When a (110) slab of Bi3In2Ca2 [#12] (thickness t = 8.7 Å) is calculated with r2SCAN meta-GGA, the work function is 3.85 eV. We ran GGA-PBEsol on the (100) surface of Ca2Ni2Ga3 [C2/m] (4.5 Å film) and found that its work function is 2.69 eV.